First-principles data

| Compound | Space group | Case | Method | Result |
|---|---|---|---|---|
| HfSSe | - | neutral hafnium vacancy in a sheet, 36-site supercell | hybrid DFT (HSE06) | computed widest gap near the Fermi level 1.258 eV; computed gap between filled and empty levels 0.191 eV |
| RuCuAl4 | P4/mmm | neutral Al vacancy, 24-atom cell, from the pure elements | DFT-PBEsol | formation energy 1.62 eV |